Calculated properties

Crystal; Case; Functional; Remark; Result
B33 ZrAl; -; TASK; not checked against measurements; "Sharvin conductance per unit area through the (001) plane 0.405 ×10¹⁵ S/m²; Sharvin conductance per unit area through the (100) plane 0.808 ×10¹⁵ S/m²; Sharvin conductance per unit area through the (010) plane 0.398 ×10¹⁵ S/m²; Sharvin conductance per unit area through the (110) plane 0.783 ×10¹⁵ S/m²; Sharvin conductance per unit area through the (101) plane 0.707 ×10¹⁵ S/m²; Sharvin conductance per unit area through the (011) plane 0.405 ×10¹⁵ S/m²"
(0001) face of beta-Si3N4 bearing 6.0 NH2 and 6.0 NH species per square nanometre; "C atom (in C2H6Al; bonded to 3 H and Al; one of 2 alike) of the adsorbed product of the step N-H* + AlMe3 → N-AlMe2* + CH4, surface coverage 0.67 nm⁻²"; r2SCAN+rVV10; the product may have lower forms; "shortest C–H bond length 1.09 angstrom; d_max(C–H) 1.10 angstrom; d(C–Al) 2.00 angstrom; vertical offset Δz from the highest non-H atom of the pre-adsorption surface 1.3 angstrom"